Simulation summary

interface between Fe (110) and LaGaO3 (100)
functional: r²SCAN+rVV10 with HSE06 band edges
barrier height ΦBn: 1.83 eV

Te2O5 (001) on top of SnO2 (100)
functional: r²SCAN+rVV10
work of separation W_sep: 1.08 J/m2
smallest cross-interface atomic separation: 2.06 Å

AcH2 (110)/tetragonal PbTiO3 (100) Schottky contact
functional: r²SCAN+rVV10 with HSE06 band edges
remark: this method failed a lab check: a barrier's change between two metals on one substrate
barrier height ΦBn: 0.177 eV
barrier height ΦBp: 2.68 eV

Sc5HfC4 in C2/m
functional: r2SCAN
ρ_calc: 4.82 g/cc
signed distance to the hull of all other phases (positive above): 21 meV per atom
cohesive energy (E_coh): 6.38 eV/atom
N(EF): 0.19 per eV per atom

BaTiF6 (01-12) on top of InP (110)
functional: r²SCAN+rVV10
work of separation W_sep: 0.368 J/m2
smallest cross-interface atomic separation: 2.27 Å
interface dipole potential step ΔV: -0.627 eV

interface between Au (111) and MgAl2O4 (001)
functional: r²SCAN+rVV10 with HSE06 band edges
barrier height ΦBn: 3.93 eV

Pm-3n W(110) on P-4m2 InGaAs2(100) [zincblende (110)]
functional: r²SCAN+rVV10 with HSE06 band edges
remark: this method failed a lab check: a barrier's change between two metals on one substrate
barrier height ΦBn: 0.193 eV
barrier height ΦBp: 0.366 eV

vertical WSTe/SnS heterostructure of monolayers
functional: r²SCAN+rVV10 with HSE06 band edges
conduction-band edge of WSTe above that of SnS: -0.0629 eV

HgCdO2 (100)/SnO2 (110) heterojunction
functional: r²SCAN+rVV10 with HSE06 band edges
valence-band edge of HgCdO2 above that of SnO2: 1.92 eV
conduction-band edge of HgCdO2 above that of SnO2: 0.914 eV

Pnma PtSi(100) on C2/m SrBi2O4(100)
functional: r²SCAN+rVV10
remark: this method failed a lab check: work of separation
work of separation W_sep: 1.09 J/m2

NiS (02-21) on top of Mn2Au (001), lattice match 2
functional: r²SCAN+rVV10
work of separation W_sep: 2.82 J/m2
smallest cross-interface atomic separation: 2.34 Å
work function of NiS minus that of Mn2Au: 1.50 eV

P-3m1 ZrS2(0001) on Ia-3 AgSbF6(110)
functional: r²SCAN+rVV10
work of separation W_sep: 0.162 J/m2
smallest cross-interface atomic separation: 2.77 Å
interface dipole potential step ΔV: -0.235 eV

amorphous Nd0.7Al0.3O1.5 on 4H-SiC
functional: r²SCAN with hybrid band edges
remark: a learned potential made the glass; 4f levels left out
valence-band edge of 4H-SiC above that of Nd0.7Al0.3O1.5: 1.93 eV

Fe3Al2Si4 (010)/InAs (110) Schottky contact
functional: r²SCAN+rVV10 with HSE06 band edges
remark: this method failed a lab check: a barrier's change between two metals on one substrate
barrier height ΦBn: -0.483 eV
barrier height ΦBp: 0.773 eV

LiAlSi (110)/GaAs (100) heterojunction, lattice match 2
functional: r²SCAN+rVV10 with HSE06 band edges
valence-band edge of LiAlSi above that of GaAs: 0.482 eV

P6/mmm AlB2(0001) on I-42m Zr3GeO8(001)
functional: r²SCAN+rVV10
smallest cross-interface atomic separation: 1.76 Å
interface dipole potential step ΔV: 0.329 eV